hydroxylated wurtzite ZnO(0001), with 5.6 bridging OH per nm², surface Zn atom (bonded to 4 O, and to Cl of the adsorbate; 1.1 Å below the adsorbate-free surface's top heavy atom) beside intact adsorbed HfCl4, coverage 0.92 per nm²; PBEsol ΔSCF on r²SCAN+rVV10 geometries (remark: its lab check passed, but had no case like this; the slab has an unscreened polarization field; the slab's own field lowers the top's lines by roughly 0.2 eV against the substrate's; a bond of the surface opens); XPS chemical shift of Zn 2p3/2 from the substrate component 0.26 eV